{"formula": "tetragonal MnK2I5Cl", "sg": "I4mm", "xc": "hybrid DFT (HSE06)", "mean atomic volume [Å³/atom]": 38.5}
{"formula": "tetragonal InLiRu4Nb2", "sg": "P4/mmm", "xc": "DFT (r2SCAN)", "crystallographic density Dx [g/cm³]": 9.774, "avg. NN distance rNN [Å]": 2.682, "mean bond length at the Li site for 8-fold coordination [Å]": 2.665, "mean bond length at the In site for 8-fold coordination [Å]": 2.732}
{"formula": "Cu5Si2S7", "sg": "P1", "case": "Ga substituting for Si, 1 in 4", "xc": "DFT-PBEsol", "N(E) within ~0.4 eV of EF [states/eV per atom]": 0.442}
{"formula": "cubic SnCuSb", "sg": "F-43m", "xc": "DFT-PBEsol", "bulk modulus B0 [GPa]": 75}